Simulation summary

HISS predicts that Si_3≡Si• plus NH₂ near the Si(001) interface with Si₂N₂O (1.0 angstroms inside the silicon from interface 2) (remark: one site in one model; shallow levels aren't counted; a lower structure may be missing; the passivant also bonds to other atoms; its depth differs with its charge) has a stable charge across the gap of Si of 0.00 e.
PBEsol ΔSCF on r2SCAN+rVV10 geometries predicts that a surface O atom (bonded to Ti; accepting an H bond from O; 0.4 Å below the adsorbate-free surface's top heavy atom) beside reacted Ti(NMe2)4 (turned into C8H25N4Ti (with H from the slab, on O)) on hydroxylated anatase TiO₂(001) at a terminal OH coverage of 4.7 nm⁻² (coverage 0.78 × 10¹⁴ cm⁻²) (remark: its lab check passed, but had no case like this; the real surface's full reconstruction is left out; other products may be lower) has a core-level O 1s binding energy (from the vacuum level of the adsorbate-free surface, calibrated to one measured line) of 535.14 eV and a core-level O 1s binding-energy shift (relative to the substrate's own line) of -0.55 eV.
rev-vdW-DF2 with spin-orbit coupling gives a 6-layer WSe₂ slab with layer registry AbA BcB CaC AbA BcB AbA, anions in capitals (site letters run upward through the stack, cations lowercase and anions uppercase) (remark: not checked against measurements) a share of the valence band maximum on layer 6 from the bottom of 11 %, a conduction band minimum relative to the vacuum above (at 0.56 of the way from Γ to K) of -4.196 eV, a share of the conduction band minimum on layer 1 from the bottom of 27 %, a share of the conduction band minimum on layer 2 from the bottom of 38 %, a share of the conduction band minimum on layer 3 from the bottom of 24 % and a share of the conduction band minimum on layer 4 from the bottom of 9 %.
transition-state theory on r2SCAN+rVV10 predicts that one He atom in amorphous Ta3N5 (at one cell's bottleneck, in a ring of 4 Ta and 4 N atoms, centred 1.82 Å from the nearest atom of the undisturbed glass, closest contact He to N 2.04 Å) (remark: not checked against measurements; a learned potential made the glass; uncertain by an order of magnitude or more; a real film may be far more permeable) has a log10 of the permeability in mol/(m s Pa) (that cell's, dilute gas, 25 °C) of -43.7, a log10 of the permeability in mol/(m s Pa) (that cell's, dilute gas, 200 °C) of -32.5 and a log10 of the permeability in mol/(m s Pa) (that cell's, dilute gas, 400 °C) of -26.8.
harmonic transition-state theory on r2SCAN+rVV10//rev-vdW-DF2 gives dissociation of adsorbed AlCl₃ into AlCl₂* and Cl* on Al-terminated NiAl(100) (remark: the same calculation in rev-vdW-DF2 missed its lab check on barriers) a log10 of the forward rate constant in s⁻¹ (200 °C) of 9.5, a log10 of the forward rate constant in s⁻¹ (300 °C) of 10.1, a log10 of the forward rate constant in s⁻¹ (400 °C) of 10.5, a log10 of the backward rate constant in s⁻¹ (300 °C, per site at unit coverages) of 9.9 and a log10 of the reaction probability per collision from the gas (300 °C) of 0.0.
r2SCAN on r2SCAN+rVV10 geometries gives a C atom (in C2H6InO; bonded to 3 H and In) of the adsorbed product of the step O-InMe2* + H2O2 → O-InMe(OMe)* + H2O (earlier: InMe3 binds at O-H and loses Me as CH4) on hydroxylated cubic bixbyite In₂O₃(111) (3.4 bridging OH/nm²) (coverage 0.56 × 10¹⁴ cm⁻²) (remark: the product may have lower forms) a Bader charge of C (ground state) of -0.35 e, a Bader charge of C (with the core hole, counting its charge) of -1.19 e and an adsorbate's gain of Bader electrons with the core hole (which overstates the charge transfer) of 0.20.
r2SCAN+rVV10 gives a C atom (in a molecule with no bond to the surface; bonded to 2 C and 2 Co) of intact adsorbed dicobalt hexacarbonyl tert-butylacetylene on OH-terminated α-cristobalite SiO₂(101) bearing 4.9 single Si–OH groups per square nanometer (coverage 0.61 × 10¹⁴ cm⁻²) a shortest bond length C-C of 1.34 Å, a longest bond length C-C of 1.50 Å, a shortest bond length C-Co of 1.97 Å, a longest bond length C-Co of 1.98 Å and a height above the adsorbate-free surface's top heavy atom of 2.7 Å.
transition-state theory on rev-vdW-DF2//r2SCAN+rVV10 gives the reaction ZnEt2 → ZnEt* + Et* (dissociative adsorption) on clean m-HfO₂(-111) (slab area 1.31 nm² per cell) (remark: r2SCAN+rVV10 missed its lab check on barriers; a higher saddle may lie on the way; a lower path may exist) a log10 of the rate constant of crossing the barrier in s⁻¹ (from the adsorbed state, 100 °C) of 3.7, a log10 of the rate constant of crossing the barrier in s⁻¹ (from the adsorbed state, 200 °C) of 5.5, a log10 of the rate constant of crossing the barrier in s⁻¹ (from the adsorbed state, 300 °C) of 6.7 and a log10 of the rate constant of crossing the barrier in s⁻¹ (from the adsorbed state, 400 °C) of 7.6.
one-shot HSE06 on r2SCAN+rVV10 orbitals and geometries gives a vacuum-separated Hf₀.₅Zr₀.₅O₂ (111) slab containing 5 cation planes and constructed from the nonpolar orthorhombic structure (space group Pbcn) (bare slab biaxially strained by -1.5%, Hf and Zr on alternating cation planes, indices based on a 4.9 × 5.7 × 5.2 Å unit cell) (remark: this method missed its lab check; it may have no barrier to the lower form; only metastable; the k-mesh can miss a band edge) an ionisation energy (from the bulk band edge, polarization's positive face) of 8.40 eV and an ionisation energy (from the bulk band edge, polarization's negative face) of 8.28 eV.
DD-r2SCAN gives substitutional Ti on the Y site (Ti(Y)) in bixbyite O₃Y₂ (on Y bonded to 6 O at 2.28 Å on average, magnetization 0 μB per cell at charge +1 and 1 μB per cell at charge 0) (remark: the host also self-traps holes; such values missed their lab check) a vertical emission energy if radiative (hole capture at charge 0) of 2.84 eV and a vertical photoionization energy (hole release from charge +1) of 5.49 eV.
rev-vdW-DF2 gives HCO adsorbed on Rh(100) (remark: this method missed its lab check) a formation energy (against CH4(g), H2O(g) and H2(g)) of 0.76 eV.
RPBE//rev-vdW-DF2 gives CoCl on Al/Co-terminated CoAl(110) in the presence of preadsorbed chlorine (6.6 × 10¹⁴ atoms/cm²) (cell cross-section 0.91 nm^2) (remark: the same calculation in rev-vdW-DF2 missed its lab check on clean surfaces) a formation energy (against Co(s), HCl(g) and H2(g)) of 0.43 eV.
PBEsol predicts that the vacancy–Zn complex (V(Sc)–Zn(Sc)) in bixbyite O₃Sc₂ (lowest-energy state along the hop path) (remark: the pair may not be bound; a rival form or path lies close; not checked against measurements) has a lowest principal value of the elastic dipole (positive if it expands the crystal) (charge -4, Fermi level at the valence band top) of 10.4 eV, a middle principal value of the elastic dipole (positive if it expands the crystal) (charge -4, Fermi level at the valence band top) of 11.5 eV and a highest principal value of the elastic dipole (positive if it expands the crystal) (charge -4, Fermi level at the valence band top) of 17.8 eV.
HISS predicts that Pt on Ga's site in zinc-blende GaP [F-43m] (net spin 1 μB at charge -2 and 0 μB at charge -3) (remark: such values missed their lab check) has an emission width at 0 K (hole capture at charge -3) of 0.15 eV.
rev-vdW-DF2 predicts that SiCl₄ adsorbed on Si-terminated NiSi₂(111) precovered with 8.7 Cl per nm² (cell cross-section 1.15 nm^2) (remark: the surface itself rearranges) has a Cl-Si bond length within the adsorbate of 2.04 Å.
r2SCAN gives dissolved Hf in W2C [P-31m] (rich limits set by the pure elements or spontaneous vacancies, ignoring other compounds) (remark: this method missed its lab check) an equilibrium activation energy of diffusion by W vacancies, from its most stable site (W-rich) of 4.38 eV and an equilibrium activation energy of diffusion by W vacancies, from its most stable site (C-rich) of 4.34 eV.
r2SCAN+rVV10 gives one H₂S molecule on suspended graphene with a pore of one removed hexagon (six atoms) (bond-broken, chemisorbed state) (remark: one such state, which may not be the lowest) a largest displacement of an atom of the sheet of 0.16 Å, a net spin moment of 0.00 μB, a size of the largest atomic moment that opposes the main one (in its PAW sphere) of 0.55 μB and a size of the largest atomic moment (in its PAW sphere) of 0.55 μB.
RPBE on r2SCAN geometries predicts that vacancy-assisted Au migration in zirconium silicide (ZrSi₂) [Cmcm, #63] (on Zr's site, paired with a Zr vacancy, axes c < a < b) (remark: not checked against measurements) has a solute-vacancy binding energy (positive if they attract) of 0.10 eV.
r2SCAN ΔSCF on r2SCAN+rVV10 geometries predicts that an N atom (in a molecule with no bond to the surface; bonded to C and Ta) of intact adsorbed Ta(NtBu)(NEt2)3 on (0001) surface of β-Si₃N₄ with NH₂ and NH coverages of 6.0 and 6.0 nm⁻² (coverage 0.67 × 10¹⁴ cm⁻²) (remark: its lab check passed, but had no case like this) has a core-level N 1s binding energy (from the vacuum level of the adsorbate-free surface, calibrated to one measured line) of 400.87 eV, a core-level N 1s binding-energy shift (relative to the substrate's own line) of 0.45 eV, an initial-state part of the N 1s shift (relative to the substrate's own line) of 0.72 eV and a final-state (screening) part of the N 1s shift (relative to the substrate's own line) of -0.27 eV.
r2SCAN gives an In atom (with a share of the trapped electrons; neighbours O at 2.05, 2.10 and 2.13 Å; nearest metal In at 2.75 Å; 1.56 Å from the defect) at an O vacancy with one H 2.5 Å away (charge -1; as H on metal; the missing O was bonded to 3 In; the metals nearest to the vacant site are In at 1.6 Å, In at 1.9 Å, In at 2.2 Å, Ga at 3.2 Å and In at 3.5 Å) in amorphous indium gallium oxide with an atomic In:Ga ratio of 1:1 (remark: such values missed their lab check, which had only other elements; a learned potential made the glass; metals trap two of the electrons, and in HSE06 such forms are almost never as stable as charge +1) a quadrupole coupling C_Q of ¹¹⁵In of -258 MHz and a field-gradient asymmetry η of 0.59.
rev-vdW-DF2 predicts that an ordered monolayer of the thiol C18H38S (R-SH → RS* + ½ H2, R = octadecyl) on adsorbate-free Ti(0001) surface (5.39 molecules per square nanometre, with 2 in the computational cell) (remark: not checked against measurements; r2SCAN+rVV10's magnetism here may be an artefact; without spin, though the layer may be magnetic) has a reaction energy per molecule (from the uncoated surface and the gas, negative if favourable) of -4.25 eV and a reaction energy per area (from the uncoated surface and the gas, negative if favourable) of -22.9 eV/nm².
ωB97M-V/SMD//B3LYP-D4 with no outer waters predicts that aqueous [In(C2H4NO2)3] (distorted octahedral, singlet, ligand bound by 3 amine N and 3 carboxyl O; ligand, in any protonation state: glycinate) has a HOMO energy of -10.080 eV, a LUMO energy (may be a diffuse state) of 0.460 eV, a continuum solvation energy of -266.7 kJ/mol and a dipole moment of 13.56 D.
r2SCAN+rVV10//rev-vdW-DF2 predicts that the elementary step Mo(C₆H₆)₂* → Mo(C₆H₆)* + C₆H₆* over Mo(110) in the presence of 9.1 preadsorbed CO species per nm² (cell cross-section 1.75 nm^2) (remark: the same calculation in rev-vdW-DF2 missed its lab check on clean surfaces' barriers; the barrier may be too high, as the path starts above the reactants' lowest state; the path may rise further; any barrier to entering the layer is left out; only an estimate, as no saddle converged) has an energy of the transition state relative to the gas-phase reactant of -1.68 eV.
rev-vdW-DF2 gives dissociation of adsorbed CHNH₂ into CHNH* and H* on Si-terminated Mo₅Si₃(110) (remark: not checked against measurements) a reaction energy (each species adsorbed separately) of -0.44 eV.
rev-vdW-DF2 predicts that an ordered monolayer of the carboxylic acid C3H6O2 (R-COOH → RCOO* + ½ H2, R = ethyl) on adsorbate-free Pt(111) surface (3.75 molecules per square nanometre, with 1 in the computational cell) (remark: this kind of calculation missed its lab check; such changes were mostly too negative) has a change in work function on coating of -1.92 eV.
DD-RSH-CAM predicts that substitutional Ba on the B site (Ba(B)) in cubic BP (remark: this method missed its lab check on levels) has a zero phonon line (hole capture at charge -1) of 1.13 eV.
r2SCAN-D4/SMD//B3LYP-D4 predicts that the aqueous cleavage of the Si-N bond of SiF3-NHSiH3 (a cluster model of silicon nitride) by F⁻ (2 further explicit waters, etchant at 1 mol/L, associative path) (remark: this method missed its lab check) has a Gibbs energy of the fourth transition state relative to the separated reactants (Si-N breaks, 25 °C) of -52.5 kJ/mol and a Gibbs energy of the product complex relative to the separated reactants (25 °C) of -71.6 kJ/mol.
TASK on r2SCAN geometries gives Cd-doped GaAlAs₂ (P-4m2, 3.12% of Al sites substituted, 3.4×10²⁰ cm⁻³) (periodically doped ordered alloy, neutral impurities, r2SCAN cell parameters from before doping, excluding SOC) (remark: not checked against measurements) a number of free holes per dopant of 1.
HSE06 predicts that the Ta–Ga complex (Ta(Sn)–Ga(Sn)) in rutile O₂Sn (charge +1, spin 1/2, about Cs symmetry, nucleus: Sn with 6 O at 2.00 to 2.19 Å, 2.19 Å from the atom with the most spin) (remark: the isotropic part lacks core polarization) has a principal ¹¹⁹Sn hyperfine value (smallest in size) of 100 MHz, a principal ¹¹⁹Sn hyperfine value (middle in size) of 103 MHz and a principal ¹¹⁹Sn hyperfine value (largest in size) of 116 MHz.
ωB97M-V//r2SCAN+rVV10 gives the ligand transfer F* + Al(CH3)3 → CH3* + AlF(CH3)2, which hands CH3 to a top Al atom (originally bonded to 2 O and 2 F; already with 1 CH3 in place of as many F) on fluorinated (0001)-oriented alpha-phase Al₂O₃, fluorine areal density 10.2×10¹⁴ cm⁻² (1.37 nm^2 surface supercell) (remark: r2SCAN+rVV10 missed its lab check on barriers; a higher saddle may lie on the way; a lower path may exist; a more strongly bound state lies off this path; the ligand ends on another atom; the saddle may be that of another motion; the starting surface has a lower form) an overall barrier (largest rise from any state to a later one, desorption included) of 0.92 eV.
LAK ΔSCF on r2SCAN geometries predicts that a Ga atom (neighbours O at 1.85, 1.92 and 1.96 Å; H at 1.54 Å; nearest metal Ga at 2.91 Å; 1.54 Å from the defect) at interstitial H (charge -1; as H on metal; nearest metals Ga at 1.5 Å, Zn at 2.8 Å, Zn at 2.9 Å, Ga at 3.1 Å and Ga at 3.2 Å) in amorphous gallium zinc oxide with an atomic Ga:Zn ratio of 1:1 (remark: not checked against measurements; a learned potential made the glass; usually not the lowest form at this charge; without the cell's charged background, about 0.2 eV higher per unit of positive charge) has a core-level Ga 2p binding-energy shift (relative to its element's mean in the defect-free film) of -0.45 eV.
HISS predicts that a Si vacancy with added 3 H near the interface of HfO2 on Si(001) (3.1 Å into the Si from interface 1, the upper (001) face of Si against HfO2) (remark: one site in one model; not checked against measurements) has a binding energy (positive if bound) relative to 3 free H atoms (charge -1 before and after) of 9.18 eV and a binding energy (positive if bound) relative to 3 free H atoms (Fermi level at the CBM of Si) of 9.11 eV.